Calculated properties

compound, space group, case, theory, result
CaIrSi₂, "Cmcm, no. 63", Mössbauer signal from 193Ir nuclei, r2SCAN, QS(Ir) 2.84 mm/s; EFG V_zz (Ir) 17.2 ×10²¹ V/m²; η_Q(Ir) 0.67
IrV3O9, C2/c, "V on Ir's site, in the growth that favours it most", r2SCAN with HSE06 band edges, formation energy for E_F in the middle of the band gap 0.09 eV
PbCo2(HPO3)3, Cm, -, r2SCAN+U, rms vibrational amplitude of Pb in the a direction at 298 K 0.129 Å; rms displacement of Pb along the b axis at 298 K 0.136 Å; u_rms of Pb along c at 298 K 0.103 Å; rms vibrational amplitude of Co in the a direction at 298 K 0.087 Å; rms displacement of Co along the b axis at 298 K 0.082 Å; u_rms of Co along c at 298 K 0.091 Å
SrLa₁₂Co₆, "Im3̄, no. 204", -, r2SCAN + spin-orbit coupling, magnetocrystalline anisotropy energy per unit volume 0.058 MJ/m³; magnetocrystalline energy 0.034 meV per magnetic atom